Compound & System & Theory & Remark & Result \\
\hline
zinc-blende SiGe & interstitial H (H_i), an ordered alloy, in the lowest form on its migration path & r²SCAN & not checked against measurements & lowest diagonal component of the elastic dipole tensor in its principal axes, for charge state +1 and a Fermi level at the valence band edge (positive if it swells the crystal) 4.2 eV; P2 (principal elastic dipole components ordered P1 ≤ P2 ≤ P3, positive = expansive), q = +1, EF = E_VBM 4.2 eV; most positive principal value of the elastic dipole tensor for charge state +1, Fermi level pinned at the VBM (positive for an expansive defect) 8.7 eV \\
β-Si3N4(0001) surface with 6.0 NH2 and 6.0 NH groups per nm² & C atom (in C9H17HfN2; bonded to H, 2 C and Hf; one of 5 alike) of the adsorbed product of the step N-H* + HfCp(NMe2)3 → N-Hf(C5H5)(NMe2)2* + HNMe2, coverage 0.67 per nm² & PBEsol ΔSCF on r2SCAN+rVV10 geometries & its lab check passed, but had no case like this; the product may have lower forms & C 1s core-level binding energy (CLBE, from the surface's pre-adsorption vacuum level, aligned to one measured peak) 289.03 eV \\
gaseous NiCl2(NH3) & name: amminedichloronickel & r2SCAN-D4//ωB97X-D3(BJ) & the singlet is spin-contaminated, so the true gap may differ much & ΔE_elec(singlet − triplet) 0.45 eV \\
W(110) (clean surface) & reaction [C4H10O3P]H* + HfCl4 → [C4H10O3P]HfCl3* + HCl at a full inhibitor layer of butylphosphonic acid (bound by BuPO3H2 → PC4H10O3* + ½ H2; 5.4 per nm²), 1.48 nm² cell & rev-vdW-DF2//r2SCAN+rVV10 & not checked against measurements; from a constrained structure, not a true saddle & ΔETS (vs. separated reactants) 2.90 eV; reaction barrier from the adsorbed state 3.31 eV \\
vapor-phase elimination of atomic H from AlH(NCO) to give Al(NCO) & - & B2GP-PLYP-D3(BJ)//ωB97X-D3(BJ) & not checked against measurements & bond dissociation energy at 0 K 1.55 eV \\
gas-phase oxidative addition RhCp + CH4 → RhH(CH3)Cp & - & PW6B95-D3(BJ)//ωB97X-D3(BJ) & the same calculation in ωB97M-V missed its lab check on transition metals' reaction enthalpies & heat of reaction ΔH at 298 K -41.0 kJ mol⁻¹ \\
Ge(100)-(2×1), with one H on each dimer atom & ordered monolayer of the alkene C14H28 (Ge-H* + R-CH=CH2 → Ge-CH2CH2R*, R = dodecyl), 3.13 molecules per nm², 1 per cell & optB88-vdW on rev-vdW-DF2 geometries & not checked against measurements & SAM formation energy per molecule vs the unfunctionalized surface and gas-phase precursor (negative if exothermic) -2.76 eV \\
a rearranged form of amorphous SiO2 with OH, after adsorbing 0.7 HF per nm² & 1.45 nm² cell & r2SCAN+rVV10 & a rebuilt layer, which a real surface needn't reach; from a provisional projection; one patch of a glass that a learned potential made & F-Si ICOHP (avg.), added F attached to 1 Si -8.88 eV; mean fluorine–silicon bond order (ICOBI) for added fluorine bound to 1 Si 0.66 \\